Simulation summary

crystal; symmetry; system; experiment; method; remark; result
Zn2Al; P-3m1, no. 164; -; -; DFT-r2SCAN; -; "basal-plane resistivity due to electron-phonon scattering at 300 K 4.817 uOhm cm; c-axis resistivity due to electron-phonon scattering at 300 K 7.884 uOhm cm; e-ph coupling constant 0.420; electronic MFP λ_e (T = 300 K) 15.45 nm"
AlSc2In2N5; Imm2, no. 44; -; -; rev-vdW-DF2; doubtful: it includes the strain energy of another functional's geometry; formation enthalpy -0.97 eV/atom
TiTaNb2; F-43m, no. 216; same cell size and shape as TiTaW2; -; DFT-r2SCAN; -; "near-Fermi-level density of states (DOS, window half-width ≈ 0.2 eV) 1.588 states/eV per atom; average electron speed at the Fermi level 4.565 10⁵ m/s; orientationally averaged unscreened plasma frequency 8.349 eV; direction-averaged resistivity scaling figure of merit (ρ_0λ) 3.887 10⁻¹⁶ Ω m²"
WS3; P4/nmm, no. 129; -; -; DFT-r2SCAN; -; V/N 30.2 Å³ per atom
In6NP2As3; P3m1; -2% biaxial strain in the (0001) plane; -; PET-OMAD-S (machine-learned potential); -; lowest optical phonon frequency at Γ (imaginary shown as negative) 26.49 cm⁻¹
BaSrPH; P63mc; -; -; DFT-HSE06; -; calculated E_gap 2.51 eV
BiMoN3; Pmc21; -; -; r²SCAN-L; doubtful; conduction-band effective mass 1.15 m₀
Al2O3; R3m, no. 160; +2.4% equibiaxial strain in (10-10), other strain components zero; unstrained Al2O3 (hR10, R-3c): band gap 8.7 eV (ceramic, >99% purity); M06-SX; -; calculated direct band gap 6.195 eV